Computed values

Compound & Space group & System & Theory & Computed smallest direct gap [eV] \\
\hline
ordered Mg$_{0.5}$Hg$_{0.5}$Te & I-42d & at p = 2 GPa & DFT-HSE06 & 1.759 \\